Simulation summary

[GLLB-SC] GeSi3 (space group Pmn21), (100) surface, 3.9 Å film, hydrogen-capped: calculated minimum direct band gap = 3.224 eV
[PBEsol] hexagonal WO3 (space group P6/mmm), (11-20) surface, 12.3 Å film: nearest-neighbor distance averaged over all atoms = 1.822 angstrom, z_max − z_min of the slab's atomic positions = 11.02 angstrom, minimum interatomic distance = 1.707 angstrom
[MACE-MPA-0 (machine-learned potential)] Ru₃Ga₄ (space group C2/m, monoclinic): bulk modulus B = 83 GPa
[LDA] Bi2SbGaTe6 (space group Cm), sheet, 1 layer (remark: doubtful): electron affinity χ = 5.1 eV